Simulation summary

[DFT-PBEsol] monoclinic Ba2N2H [No. 15], (001) biaxial strain, ε = -2%: density of states within about 0.2 eV of the Fermi level = 0.370 states/eV per atom, energy relative to the unstrained cell = 2.840 meV/atom, mean in-plane stress, positive in tension = -1.284 GPa